CCHCHCHCCC(ads) → CCHCHCHC(ads) + C2(ads) on mixed-terminated (Al/Ni) NiAl(110) by harmonic transition-state theory on optB88-vdW//rev-vdW-DF2 (remark: the same calculation in rev-vdW-DF2 missed its lab check on barriers) → log10 of the forward rate constant in s⁻¹ at 200 °C 2.6, log10 of the forward rate constant in s⁻¹ at 300 °C 4.4, log10 of the forward rate constant in s⁻¹ at 400 °C 5.7, log10 of the reverse reaction rate per site in s⁻¹ at unit coverages and 300 °C 2.6
reactant-side complex on the gas-phase abstraction pathway from SiH$_2$Cl$_2$ + O to SiHCl$_2$ + OH, S = 1 by PW6B95-D3(BJ)//ωB97X-D3(BJ) (remark: not checked against measurements) → enthalpy at 298 K with respect to the infinitely separated reactants -7.3 kJ/mol
bare Mo(110) substrate, ordered monolayer of the phosphonic acid C18H39O3P (R-PO(OH)2 → RPO3H* + ½ H2, R = octadecyl), packing density 3.58 molecules/nm², 1 per supercell by rev-vdW-DF2 (remark: this kind of calculation missed its lab check; such tilts were far too large) → tilt angle of the tails relative to the surface normal 50 °
monoclinic HfO$_2$ [P2$_1$/c], complex formed by Si substituting for Hf and W substituting for Hf, charge +2, C1 symmetry, local vibrational mode: the highest of 2, mainly a stretch of O-Si by DFT-r2SCAN (remark: its lab check passed, but had no case like this) → Δω$_{harm}$ (²⁸Si→³⁰Si at defect Si) -5.9 cm-1, harmonic wavenumber shift Δν for ¹⁸O-for-¹⁶O substitution at one oxygen atom 1.64 Å from the defect's silicon -38.1 cm-1
post-reaction complex of the ligand exchange TiF$_4$ + Al(C$_2$H$_5$)$_3$ → Ti(C$_2$H$_5$)F$_3$ + Al(C$_2$H$_5$)$_2$F in the gas phase, S = 0 by r²SCAN-D4//ωB97X-D3(BJ) (remark: not checked against measurements) → enthalpy at 298 K with respect to the infinitely separated reactants -141.8 kJ/mol
a-Al$_2$O$_3$ (7.2 OH/nm²), bis(tert-butylimido)bis(dimethylamido)molybdenum adsorbed on a full inhibitor layer of butylphosphonic acid (bound by BuPO3H2 + OH* → PC4H10O3* + H2O; 5.4 per nm²), less one molecule per cell,, surface cell area 1.11 nm², p = 10 Pa by transition-state theory on ωB97M-V//r²SCAN+rVV10 (remark: not checked against measurements; crowded by its periodic images; one patch of a glass that a learned potential made; the reference layer relaxed to a lower form; the slab has a lower form; with estimated vibrations) → log10 θ$_{eq}$ of the intact molecule at 250 °C, neglecting reactions -6.4
gas-phase reaction e + InFCl$_2$ → InFCl + Cl⁺ + 2e by r²SCAN-D4//ωB97X-D3(BJ) (remark: not checked against measurements) → E$_{th}$ (thermochemical, 0 K) 16.60 eV
gaseous Cu(hfac)(N2), hfac: hexafluoroacetylacetonato by PBE0-D3(BJ) → d(Cu-O), centre to ligand 1.942 Å, d(Cu-N), centre to ligand 1.807 Å, intrinsic atomic orbital charge on the central Cu 0.81 e, q(Cu) of the central atom from Bader analysis 0.84 e
YAl$_3$N$_4$ (yttrium aluminum nitride) [Cm], F substituting for N, ordered alloy, Wyckoff position 2a, coordinated by 4 Al at an average distance of 2.02 Å by DFT-r2SCAN (remark: this charge state isn't settled) → Bader charge of the F atom in charge state +2 -0.96 e, Bader charge of the F atom in charge state 0 -1.03 e
CH3Br adsorbed on Si-terminated hexagonal MoSi2(10-11) by r²SCAN+rVV10//rev-vdW-DF2 (remark: the same calculation in rev-vdW-DF2 missed its lab check) → surface binding energy of the adsorbate, E$_b$ (negative if bound) -0.43 eV, E$_{form}$ (ref. CH$_4$(g), HBr(g), H$_2$(g)) 0.42 eV
rutile GeO$_2$ [P4$_2$/mnm], Sb substituting for Ge, in the q = +1 charge state by DFT-PBEsol → Sb self-force constant along the softest principal axis 31.7 eV/Å², intermediate principal value of the onsite force-constant tensor Φ$_{ii}$ of the antimony atom 36.9 eV/Å², on-site force constant of Sb along the stiffest direction 51.9 eV/Å²
In substituting for Mo in free-standing monolayer 2H-MoTe$_2$ by rev-vdW-DF2 (remark: not checked against measurements) → formation energy when neutral (from solid In and bcc Mo) 3.19 eV
reaction SiClI2* → SiClI* + I* on Si-terminated ZrSi2(021) (axes c < a < b) by harmonic transition-state theory on r²SCAN+rVV10//rev-vdW-DF2 (remark: the same calculation in rev-vdW-DF2 missed its lab check on barriers) → log10 of the forward rate constant in s⁻¹ at 200 °C 9.1, log10 of the forward rate constant in s⁻¹ at 300 °C 9.7, log10 of the forward rate constant in s⁻¹ at 400 °C 10.2, log10 of the reverse reaction rate per site in s⁻¹ at unit coverages and 300 °C 0.5
amorphous In-Ga-Zn oxide (In:Ga:Zn = 1:1:4), O atom (neighbours Zn at 1.89 Å (which has 3 O), Zn at 1.95 Å (4 O), Zn at 1.99 Å (4 O), Zn at 2.19 Å (4 O); 2.89 Å from the defect) at an O vacancy holding one H (charge 0; as H on metal; the missing O was bonded to 4 Zn; nearest metals Zn at 1.5 Å, Zn at 2.3 Å, Zn at 2.9 Å, Zn at 3.1 Å and Zn at 3.2 Å) by HSE06 on r²SCAN geometries (remark: not checked against measurements; a learned potential made the glass; it may ionize in a larger cell; this form is never the stable one in HSE06) → isotropic ¹⁷O hyperfine constant a$_{iso}$ -49.1 MHz, ¹⁷O hyperfine coupling A$_{xx}$ (smallest-magnitude principal value) -41.0 MHz, principal ¹⁷O hyperfine coupling constant of intermediate magnitude -41.7 MHz, principal ¹⁷O hyperfine coupling constant of largest magnitude -64.6 MHz
amorphous SiO2 with 4.1 OH per nm², reaction O-H* + Mo(PhEt)2 → O-Mo(PhEt)(PhEt·H)* (Mo(PhEt)2 = bis(ethylbenzene)molybdenum) at a full inhibitor layer of acetic acid (bound by AcOH + OH* → C2H3O2* + H2O; 3.4 per nm²), less one molecule per cell,, 1.45 nm² cell by HSE06-D3(BJ)//r²SCAN+rVV10 (remark: not checked against measurements; an unconfirmed saddle; one patch of a glass that a learned potential made; the slab has a lower form) → E$_{TS}$ relative to the separated reactants 1.62 eV, change in transition-state energy on inhibition, inhibited minus uninhibited, most favourable site on each surface 1.72 eV
amorphous InGaZnO_x (In/Ga/Zn molar ratio 2/1/1), H atom (of a hydroxyl; nearest O at 0.968 and 2.55 Å; its O has In at 2.24 Å (which has 5 O), In at 2.35 Å (6 O), In at 2.48 Å (4 O)) at interstitial H (charge -1; as a hydroxyl; nearest metals In at 2.7 Å, In at 2.8 Å, In at 2.9 Å, Ga at 2.9 Å and Ga at 2.9 Å) by DFT-r2SCAN (remark: such values missed their lab check, which had only other elements; a learned potential made the glass; metals trap two of the electrons, and in HSE06 such forms are almost never as stable as charge +1; includes a lasting rearrangement of the glass) → ²H quadrupolar coupling constant (C_Q) 0.300 MHz, asymmetry η$_Q$ of the quadrupole coupling tensor 0.05
B3-type AlN:Zr with cation-site occupancies of 6.25% Zr and 2.08% compensating vacancies, zero external stress, random alloy modelled by one Al$_{44}$Zr$_3$N$_{48}$ SQS by DFT-r2SCAN (remark: not checked against measurements) → ΔE relative to wurtzite 61.7 meV per formula unit
adsorbate-free Ru(0001), B atom (in BCl2; bonded to 2 Cl, and to 3 Ru of the surface) of the adsorbed product of the step BCl3 → BCl2* + Cl*, θ = 0.99 nm⁻² by r²SCAN+rVV10 (remark: the product may have lower forms) → d(B–Cl) 1.89 Å, minimum B–Ru bond distance to the substrate 2.10 Å, longest B–Ru(surf) bond length 2.19 Å, vertical position with respect to the top non-H surface atom prior to adsorption 1.5 Å
2H-MoS$_2$ (P63/mmc) containing 2.3×10²¹ cm⁻³ substitutional P_S defects (6.25% of S sites), neutral dopants periodically arranged in the layered bulk, cell fixed to the undoped r2SCAN+rVV10 one, spin-orbit interaction omitted by LAK on r²SCAN+rVV10 geometries (remark: not checked against measurements) → depth of E$_F$ below the valence-band edge for rigid undoped-host bands with the same hole count 0.719 eV, Fermi-level DOS of the undoped crystal in the rigid-band approximation (RBA) at the same hole density p 8e+21 per eV per cm³
InGaZnO$_4$ (indium gallium zinc oxide) [P2/m], N in an interstitial position, Ga and Zn ordered in rows, charge +2, spin 1/2, about Cs symmetry, nucleus: N with 2 O at 1.33 to 1.36 Å and 1 In at 2.20 Å, part of the defect and with the most spin by DFT-HSE06 → ¹⁴N principal hyperfine coupling constant (smallest in magnitude) 3.04 MHz, intermediate-magnitude principal value of the ¹⁴N hyperfine tensor 4.58 MHz, ¹⁴N HFC tensor principal value of greatest magnitude 130 MHz, core-polarization correction to the ¹⁴N Fermi-contact hyperfine coupling -41.6 MHz
amorphous ternary oxide containing gallium and zinc in a mole ratio of 5 to 1, O atom (neighbours Ga at 1.83 Å (which has 4 O), Ga at 1.90 Å (3 O), Zn at 1.99 Å (4 O); 3.01 Å from the defect) at an O vacancy (charge 0; the missing O was bonded to 2 Ga and 1 Zn; nearest metals Ga at 1.6 Å, Ga at 1.8 Å, Zn at 2.5 Å, Ga at 3.0 Å and Ga at 3.3 Å) by r²SCAN ΔSCF (remark: not checked against measurements; a learned potential made the glass) → O 1s XPS binding energy shift vs. the mean over O atoms in the defect-free film -0.58 eV
zincblende InP [F$\bar{4}$3m], interstitial In, charge +3, atom: In with 4 P at 2.58 Å and 6 In at 3.17 Å, part of the defect by HSE06 ΔSCF on r²SCAN geometries (remark: such values missed their lab check, which had only other elements; one k-point can split like atoms by about 0.3 eV) → ΔBE(In 3d) vs. defect-free bulk 1.62 eV
wurtzite AlN [P6$_3$mc], C in an interstitial position, direction-averaged, defect charge -2, carrier-phonon scattering not included by PBEsol (partly with r²SCAN force constants) + T-matrix and Boltzmann transport (remark: the same calculation in r2SCAN missed its lab check on dopants that give free carriers; the defect's scattering is probably a little low; from a small supercell, whose images affect the defect strongly) → lattice thermal conductivity κ$_L$ (300 K, 1e17 defects/cm³) 312 W/(m K), phononic thermal conductivity at 300 K with 1 × 10¹⁸ defects per cubic centimeter 305 W/(m K), κ$_L$ at 300 K with 1 × 10¹⁹ defects/cm³ 253 W/(m K), lattice thermal conductivity κ$_L$ (300 K, 1e20 defects/cm³) 125 W/(m K), lattice thermal conductivity at 300 K for a defect concentration of 1 × 10²¹ cm⁻³ 39.2 W/(m K)
clean Cu(110) surface after uptake of 5.6 I atoms/nm², surface unit cell of 0.72 nm² by r²SCAN+rVV10 → number of back bonds broken in the simulation cell 0.0